Calculated properties

Task: estimate the DFT-r2SCAN result for interstitial H in Ti2In2N (R-3m).
Answer: binding energy of one added H atom -0.09 eV, volume that one added H atom takes up -2.5 Å³ and change of the cell's net moment with one H atom added 0.00 μB

Q: What does DFT-r2SCAN give for interstitial H in Zr5N2 (C2/c)?
A: The binding energy of one added H atom is 0.82 eV, the volume that one added H atom takes up is 1.0 Å³ and the change of the cell's net moment with one H atom added is 0.00 μB.

Q: What does DFT-r2SCAN give for an interstitial H atom in Sr₇Ag₃ (P6₃mc)?
A: The binding energy of one added H atom is 0.93 eV and the volume that one added H atom takes up is -3.2 Å³.

Q: What does DFT-r2SCAN give for interstitial H in Zr7O8N4 (P1) (remark: may include the filling of a band)?
A: The binding energy of one added H atom is -1.58 eV.

Q: What does DFT-r2SCAN give for an interstitial H atom in SrPdZn (Pnma)?
A: The binding energy of one added H atom is 0.08 eV, the volume that one added H atom takes up is 3.9 Å³ and the change of the cell's net moment with one H atom added is 0.00 μB.

Q: What does DFT-r2SCAN give for an interstitial H atom in V₆PdGe (Pm3̄)?
A: The binding energy of one added H atom is 0.24 eV, the volume that one added H atom takes up is 3.0 Å³ and the change of the cell's net moment with one H atom added is 0.96 μB.

Q: What does DFT-r2SCAN give for an interstitial H atom in ordered Ge₀.₅Si₀.₅S₂ (I4̄)?
A: The binding energy of one added H atom is -1.25 eV, the volume that one added H atom takes up is 16.3 Å³ and the change of the cell's net moment with one H atom added is 1 μB.

Q: What does DFT-r2SCAN give for interstitial H in Fe7Pt6 (R-3m)?
A: The binding energy of one added H atom is -0.39 eV and the volume that one added H atom takes up is 4.0 Å³.

Task: estimate the DFT-r2SCAN result for an interstitial H atom in Hf₃N (R3̄c).
Answer: binding energy of one added H atom 0.58 eV, volume that one added H atom takes up 0.7 Å³ and change of the cell's net moment with one H atom added 0.00 μB

Task: estimate the MS2 result for an interstitial H atom in ScAu₄ (I4/m) (remark: in a cell of 10 atoms).
Answer: binding energy of one added H atom -0.76 eV and volume that one added H atom takes up 3.2 Å³

Q: What does DFT-r2SCAN give for interstitial H in Mg2Pd21P6 (Fm-3m)?
A: The binding energy of one added H atom is -0.21 eV, the volume that one added H atom takes up is 3.1 Å³ and the change of the cell's net moment with one H atom added is 0.00 μB.

Q: What does DFT-r2SCAN give for an interstitial H atom in Hf₂C (P3̄m1)?
A: The binding energy of one added H atom is 1.17 eV, the volume that one added H atom takes up is 1.1 Å³ and the change of the cell's net moment with one H atom added is 0.00 μB.

Task: estimate the DFT-r2SCAN result for an interstitial H atom in PdAs₂O₆ (P3̄1m).
Answer: binding energy of one added H atom -0.39 eV, volume that one added H atom takes up 8.9 Å³ and change of the cell's net moment with one H atom added 0.44 μB

Task: estimate the DFT-r2SCAN result for interstitial H in YMg2Ga4 (C2/c).
Answer: binding energy of one added H atom -0.08 eV, volume that one added H atom takes up 2.3 Å³ and change of the cell's net moment with one H atom added 0.00 μB

Task: estimate the DFT-r2SCAN result for an interstitial H atom in La₅Ni₂Cu₅ (Cmcm).
Answer: binding energy of one added H atom 0.87 eV, volume that one added H atom takes up 3.9 Å³ and change of the cell's net moment with one H atom added -1.51 μB

Task: estimate the DFT-r2SCAN result for an interstitial H atom in Ti₂TaC₂ (C2/c).
Answer: binding energy of one added H atom 0.67 eV, volume that one added H atom takes up 0.2 Å³ and change of the cell's net moment with one H atom added 0.00 μB